First-principles data

Compound  Space group  Functional  Remark  Highest-frequency Γ mode without LO–TO splitting [cm^-1]
CaCo3SnGe  P-6m2  PBEsol  without LO-TO splitting  316
KHTe  P21/m  r2SCAN  without LO-TO splitting  2094